We ran SevenNet-0 (machine-learned potential) on rhombohedral KRhF₆ in R-3 and found that its E_form is -1.82 eV/atom.
We ran MACE-MPA-0 (machine-learned potential) on monoclinic SrSnSe₂ in Cm and found that its E_form is -1.26 eV/atom.
When orthorhombic Ta₂RuCo₃Ni₂ in Cmmm is calculated with AM05 (remark: doubtful: it includes the strain energy of another functional's geometry), the E_form is -0.27 eV/atom.
When triclinic C₂H₇ClN₄O₄Te in P-1 is calculated with r2SCAN+D3(BJ), the E_form is -0.21 eV/atom.
When hexagonal Nb₄Zn₃ in P6/mmm is calculated with PET-OMat-S (machine-learned potential), the E_form is -0.07 eV/atom.
We ran HSE on trigonal InAsSSe₂ in P3m1 (remark: doubtful: it includes the strain energy of another functional's geometry) and found that its E_form is -0.30 eV/atom.
We ran r²SCAN on monoclinic Mg₃As₂ in C2/m and found that its E_form is -0.76 eV/atom. Experiment gives Mg3As2 (phase not stated) a formation enthalpy of -371.5 kJ/mol (298 K).
We ran mBEEF on SiH2F2 in C2/c (remark: doubtful: it includes the strain energy of another functional's geometry) and found that its E_form is -1.67 eV/atom.